Q: What does LDA give for Rb2Sn2PSb [P3m1] (remark: without LO-TO splitting)?
A: The highest optical phonon frequency at Γ is 276 cm-1.